1. trigonal TaWC (P3̄m1, no. 164): DFT (PBEsol) bulk modulus K 300 GPa
2. tetragonal Ga₂Mg₅Bi (I4/mmm, no. 139): BEEF-vdW bulk modulus K 39 GPa
3. monoclinic LaYFe₂CSi₂ (Cm, no. 8): hybrid DFT (HSE06) bulk modulus K 111 GPa
4. monoclinic Cr₂AsPS₈ (Cm, no. 8): r²SCAN+rVV10 bulk modulus K 32 GPa
5. monoclinic Y₄SnSbSe₂ (P2/m, no. 10): PET-OMat-S (machine-learned potential) bulk modulus K 61 GPa
6. Ti5Co4Cu (P4/mmm): EAM (force field) bulk modulus K 125 GPa
7. tetragonal Sc₂SiO₅ (I4₁/amd, no. 141): MACE-MPA-0 (machine-learned potential) bulk modulus K 156 GPa
8. hexagonal La₆In₂Sb (P6̄2m, no. 189): DFT (PBEsol) bulk modulus K 44 GPa
9. monoclinic BiMoN₃ (C2/c, no. 15): PET-MAD-S 1.6 (machine-learned potential) bulk modulus K 39 GPa
10. tetragonal Cu₂BiO₄ (I4₁/a, no. 88): SevenNet-0 (machine-learned potential) bulk modulus K 132 GPa
11. orthorhombic Ca₃Ag₆Sn₅Si (Fmm2, no. 42): PET-MAD-S 1.6 (machine-learned potential) bulk modulus K 59 GPa
12. cubic ordered Sn₀.₅Si₂.₅N₄ (F4̄3m, no. 216): DFT (PBEsol) bulk modulus K 275 GPa
13. Ti3TaNb (C2/m): SevenNet-l3i5 (machine-learned potential) bulk modulus K 130 GPa
14. tetragonal ordered HfSi₀.₅Ge₀.₅ (P4/mmm, no. 123): DFT (PBEsol) bulk modulus K 127 GPa
15. AuAsO3 (C2/m): DFT (PBEsol) bulk modulus K 110 GPa
16. Zr4Pt4SnGeSi2 (Pm): MACE-MPA-0 (machine-learned potential) bulk modulus K 164 GPa
17. Hg3Zn2Se2Te3 (Cm): Stillinger-Weber (force field) bulk modulus K 52 GPa
18. monoclinic Na₂ZnPH (P2₁/m, no. 11): DFT (PBEsol) bulk modulus K 36 GPa
19. tetragonal Mg₂ScCu (P4mm, no. 99): MACE-MPA-0 (machine-learned potential) bulk modulus K 48 GPa
20. tetragonal BaCuAlSi₂ (I4̄m2, no. 119): DFT (PBEsol) bulk modulus K 79 GPa
21. triclinic Au₃GeSb (P1̄, no. 2): MACE-MPA-0 (machine-learned potential) (remark: doubtful) bulk modulus K 70 GPa
22. tetragonal MoAl (P4/nmm, no. 129): DFT (r2SCAN) bulk modulus K 177 GPa
23. monoclinic Ca₄FeNi₂C₅ (C2/m, no. 12): PET-OMat-S (machine-learned potential) (remark: not the ground state) bulk modulus K 75 GPa
24. rhombohedral GdNiPd₃In (R3m, no. 160): SevenNet-0 (machine-learned potential) bulk modulus K 126 GPa